Calculated properties

When Al substituted for Ni at the Ta-terminated WC-type TaN(0001) // Pnma NiSi(010) coincidence interface (1 solute per 1.42 nm², 5:19 surface unit cell match, twist angle 7.4°, TaN strain 3.5% and -3%) is calculated with DFT-r2SCAN (remark: not checked against measurements; an idealized interface, with no sites tried inside the TaN; the host has moments that may be an artifact; the conductor would break within itself first), the ΔE<sub>FS</sub> of a substitutional solute, bulk NiSi site to NiSi fracture surface (negative if bound) is -2.43 eV.